Q: What does rev-vdW-DF2 give for the transition state for H penetration into the Mo(100) surface (the most weakly bound atom of an adsorbed layer of 15.1 H atoms/nm² (12 per cell), with the others left on the surface, between its most stable site on the surface and that up to 2.15 Å deep)?
A: The h_H above the clean-surface top atomic plane is -0.32 Å, the H-to-nearest-H distance is 1.67 Å, the d_min(H–Mo) is 1.76 Å, the distance between H and its nearest H neighbour in the adsorbed layer is 1.67 Å and the Bader effective charge of H is -0.42 e.

Task: estimate the rev-vdW-DF2 result for the transition state for H penetration into the Pd(111) surface (the most weakly bound atom of an adsorbed layer of 15.1 H atoms/nm² (9 per cell), with the others left on the surface, between its most stable site up to 2.15 Å deep and that 2.15 to 4.3 Å deep).
Answer: h_H above the clean-surface top atomic plane -2.16 Å, d_min(H–Pd) 1.69 Å, distance between H and its nearest H neighbour in the adsorbed layer 3.11 Å and Bader effective charge of H -0.02 e